Calculated properties

B3LYP-D4/C-PCM with no outer waters predicts that aqueous-phase [FeCl3(H2O)3] (distorted octahedral, sextet) has a minimum iron-to-chlorine bond distance of 2.292 angstrom, a max. Fe-Cl bond distance of 2.299 angstrom, a minimum Fe–O(H2O) bond distance of 2.194 angstrom and a max. iron–water bond length r(Fe–O_w) of 2.217 angstrom.
r²SCAN gives an O atom (bonded to 2 In and 2 Zn; 3.48 Å from the defect) at interstitial H (charge -1; as H on metal; nearest metals Zn at 1.8 Å, In at 1.9 Å, Zn at 2.5 Å, In at 3.4 Å and Zn at 3.5 Å) in amorphous InGaZnO4 quenched at 3 K/ps (remark: such values missed their lab check; a learned potential made the glass; usually not the lowest form at this charge; includes a lasting rearrangement of the glass) a ¹⁷O quadrupole coupling C_Q (eQV_zz/h) of 1.75 MHz and an EFG tensor asymmetry of 0.64.
HSE06 on r2SCAN+rVV10 geometries predicts that a free-standing (110) film of 6 cation layers cut from tetragonal (P42/nmc) Hf0.5Zr0.5O2 (indexed on a 3.6 × 3.6 × 5.2 Å cell, Hf and Zr in alternate planes, at +1.5% biaxial strain, bare, held to its symmetry) (remark: not checked against measurements) has an excess energy of the equally strained parent bulk over the zero-strain bulk monoclinic polymorph (P21/c) of 145.0 meV per cation.
GGA-PBEsol predicts that cation-codoped polar orthorhombic ZrO2 containing In (3.12% of cation sites) and Ta (3.12% of cation sites) (no applied stress, random alloy modelled by one Zr30InTaO64 SQS, single-domain, axis convention: 1 the longest axis, 3 parallel to P on the fluorite-referenced branch) (remark: not checked against measurements) has a C11 of 356 GPa, a C22 of 372 GPa, a C33 of 360 GPa, a C23 of 125 GPa, a C13 of 109 GPa and a C12 of 142 GPa.
r2SCAN+rVV10 gives the reaction 1/2 Cl2(g) → Cl(surface) on initially bare Mo(100), after adsorbing 20.2 Cl per nm² (0.79 nm² cell) (remark: this method missed its lab check; a rebuilt layer, which a real surface needn't reach; r2SCAN+rVV10's magnetism here may be an artefact) a mean reaction energy between zero coverage and this coverage of -2.01 eV and an avg. reaction energy, initial coverage 15.2 nm⁻², final coverage as stated of -0.89 eV.
r²SCAN predicts that fluorine substituting for oxygen in amorphous indium gallium zinc oxide (In:Ga:Zn = 1:2:1) (charge -1, as a fluoride ion, with two electrons trapped near it, with F bonded to Ga at 1.97 Å, Ga at 2.22 Å, In at 2.49 Å) (remark: a learned potential made the glass; in a larger cell the conduction band may take its electrons) has a highest local vibrational mode frequency of the defect (harmonic, frozen host) of 351 1/cm and a Bader charge q_Bader of that F of -0.83 e.
RPBE//r2SCAN+rVV10 gives the HCl/α-Al2O3(0001) adsorption system (10.2 molecules nm⁻², initially clean surface) (1.37 nm^2 surface supercell) (remark: a rebuilt layer, which a real surface needn't reach) a change in the vacuum level from the unmodified surface, with potentials aligned deep in the slab of 2.04 eV.
r2SCAN+rVV10 predicts that the antipolar Pbca phase of ZrO2 with 12.5% of the cations replaced by Gd, another 6.25% by Ti and 3.12% of the O atoms removed for charge compensation (cell and ions relaxed to zero stress, single Zr26Gd4Ti2O62 SQS cell) has a mean Bader charge on Gd atoms of 2.21 e, a mean Bader charge on Zr atoms of 2.68 e, a mean Bader charge on Ti atoms of 2.30 e and a mean Bader charge on O atoms of -1.34 e.
rev-vdW-DF2 gives the reaction Ni(acac)2(g) + Si2H6(g) → NiSi2(s) + 3 C2H2(g) + 4 CO(g) + 7 H2(g) (acac: acetylacetonate) (remark: this method missed its lab check, putting depositions too far uphill) an electronic contribution to the reaction energy of 11.82 eV, a free energy of reaction, ΔG_r, at 200 °C and a partial pressure of 1 bar for each gas of 2.36 eV, a free energy of reaction, ΔG_r, at 300 °C and a partial pressure of 1 bar for each gas of 0.70 eV and a free energy of reaction, ΔG_r, at 400 °C and a partial pressure of 1 bar for each gas of -0.97 eV.
ωB97X-D3(BJ) gives gaseous RhH3⁻ (doublet, anion of: rhodium trihydride) a net Hirshfeld charge on the Rh atom of -0.23 e, a lowest Hirshfeld partial charge on any H atom of -0.31 e, a max. Hirshfeld charge on one H atom of -0.15 e, a Hirshfeld atomic spin population of rhodium of 1.01, a least positive Hirshfeld spin population of any hydrogen atom of -0.01 and a max. Hirshfeld spin on any one H atom of 0.00.
PW6B95-D3(BJ)//ωB97X-D3(BJ) gives the gas-phase formation of GaHF2 and AlH2F from GaF3 and AlH3 via ligand exchange (remark: not checked against measurements) a molar reaction enthalpy Δ_rH at T = 298 K of -136.3 kJ/mol.
LC-ωPBE-D3(BJ)/SMD//B3LYP-D4 gives the cleavage of the Ga–N bond by HCl in water for the Ga(OH)2(H2O)-NH2 cluster model of GaN (pathway with the new ligand coordinating to the metal first, 3 additional explicit waters, preformed etchant complex at 1 mol/L) (remark: this method missed its lab check; the metal has fewer neighbors than in many solids, so may react far more easily than its film; the metal may hold too few waters; ωB97M-V's barriers on metals are below measured ones) an activation free energy at 25 °C (largest rise from the reactants or any earlier minimum) of 43.6 kJ/mol and a lg(k/s⁻¹) per bond from Eyring theory at 25 °C and c(preassociated etchant) = 1 mol/L of 5.2.
binary-encounter-Bethe (BEB) theory on Hartree-Fock orbitals with an ωB97M-V threshold predicts that gaseous N2F4 (name: tetrafluorohydrazine) (remark: not checked against measurements) has a Maxwellian EII rate coefficient at kT_e = 2 eV of 1.6e-17 m³/s, a Maxwellian EII rate coefficient at kT_e = 3 eV of 2.2e-16 m³/s, a Maxwellian EII rate coefficient at kT_e = 5 eV of 2.5e-15 m³/s and a Maxwellian EII rate coefficient at kT_e = 10 eV of 2.3e-14 m³/s.
PBEsol + a wind-force scattering model predicts that the exchange of a solute Mo atom with a neighboring Ru vacancy in Ru (ruthenium metal) [P63/mmc] (jump distance 2.7 Å, fractional displacement (1, 1, 0)) (remark: the same calculation in r2SCAN missed its lab check; its sign is often wrong in transition metals) has a wind effective charge–resistivity product K for current along the hop direction (negative if the atom is pushed with the electrons) of 156 micro-ohm cm.
scalar-relativistic Hartree-Fock gives the fluorine–manganese neutral-atom pair in isolation (lowest state found, head-on (180° c.m. scattering), c.m. energies) (remark: not checked against measurements) a closest-approach distance at 1000 eV of 0.3904 angstrom and a closest-approach distance at 3000 eV of 0.2426 angstrom.
ωB97M-V//r2SCAN+rVV10 predicts that Cl2 adsorbed on AlN(0001), with NH2 on three in four of the top Al atoms and NH3 on the rest (coverage 1.00 per nm², intact) (remark: not checked against measurements; the slab has an unscreened polarization field) has an adsorption energy, defined as E(adsorbate/surface) − E(surface) − E(free adsorbate) of -0.17 eV.
scalar-relativistic r2SCAN gives the oxygen–nickel neutral-atom pair in isolation (lowest electronic state identified) an energy of the HOMO with the atoms 0.9 Å apart of -4.93 eV, an energy of the HOMO with the atoms 1 Å apart of -5.15 eV, an energy of the HOMO with the atoms 1.1 Å apart of -5.38 eV, an energy of the HOMO with the atoms 1.2 Å apart of -5.56 eV, an energy of the HOMO with the atoms 1.3 Å apart of -5.69 eV and an energy of the HOMO with the atoms 1.4 Å apart of -5.77 eV.
ωB97M-V//r2SCAN+rVV10 gives the reaction Co* + DME(g) → Co(DME)* (DME = 1,2-dimethoxyethane) at a top Co atom (originally bonded to 5 Cl) on CoCl2(10-14) slab (1.49 nm^2 surface supercell) (remark: not checked against measurements) a reaction energy of the ligand's uptake of -1.21 eV.
DD-PBE0 on HSE06 geometries gives an Y atom occupying a Si lattice site in beta-silicon nitride (charge 0, spin 1/2, about Cs symmetry, nucleus: Si with 4 N at 1.71 to 1.75 Å, 1.73 Å from the atom with the most spin) (remark: the isotropic part lacks core polarization) an isotropic hyperfine constant a(²⁹Si) of 26.4 MHz and an anisotropic ²⁹Si hyperfine constant b (A∥ = a + 2b) of -0.26 MHz.
r2SCAN molecular dynamics gives a recoiling Ga atom in GaN [P63mc] (wurtzite structure, bonded to 4 N, 192-atom cell at 0 K, kicked about 3° off the line of one of its bonds, away from that neighbour, 67° from pointing at a bonded neighbour, 72° from the c axis, on a line that passes 1.3 Å from the Ga atom 4.3 Å ahead) (remark: not checked against measurements; from the kinematics of one head-on collision with a free atom) an E_min of H ions to transfer E_d (any surviving defect) of 422 eV, an E_min of He ions to transfer E_d (any surviving defect) of 115 eV, an E_min of B ions to transfer E_d (any surviving defect) of 51.0 eV, an E_min of F ions to transfer E_d (any surviving defect) of 35.2 eV, an E_min of Ar ions to transfer E_d (any surviving defect) of 25.6 eV and an E_min of As ions to transfer E_d (any surviving defect) of 23.7 eV.
transition-state theory on ωB97M(2)//PBE0-D3(BJ) gives the gas-phase reaction Si(NEt2)4 + H2O → Si(NEt2)3(OH) + HNEt2 (remark: not checked against measurements; the barrier from the reactants' complex may be much higher) a common logarithm of the pseudo-unimolecular rate constant in s⁻¹ at 200 °C with the co-reactant at 100 Pa of -11.4, a common logarithm of the pseudo-unimolecular rate constant in s⁻¹ at 300 °C with the co-reactant at 100 Pa of -9.1 and a common logarithm of the pseudo-unimolecular rate constant in s⁻¹ at 400 °C with the co-reactant at 100 Pa of -7.5.
PBE0-D3(BJ)/SMD//B3LYP-D4 with 12 explicit outer waters gives the aqueous equilibrium [Ru(H2O)6]³⁺ + C2H4NO2⁻ ⇌ [Ru(C2H4NO2)(H2O)4]²⁺ + 2 H2O (ligand, in any protonation state: glycinate) (remark: the same calculation in ωB97M-V/SMD missed its lab check; the method's mean absolute error on like measurements is 2.2 log units) a common logarithm of the equilibrium binding constant at 25 °C of 14.0.
r2SCAN+rVV10 gives cation-codoped polar orthorhombic Hf0.5Zr0.5O2 containing Al (6.25% of cation sites) and Ta (6.25% of cation sites) (cell and ions relaxed to zero stress, single Hf14Zr14Al2Ta2O64 SQS cell) a V per cation of 33.07 Å³ and a mean displacement of the anions along the polar axis from the cubic fluorite positions of 0.257 angstrom.
B2GP-PLYP-D3(BJ)//ωB97X-D3(BJ) gives the gas-phase dissociative ionization e⁻ + TiCpCl3 → TiCl3⁺ + Cp + 2 e⁻ (remark: not checked against measurements) a thermochemical threshold at 0 K of 12.28 eV.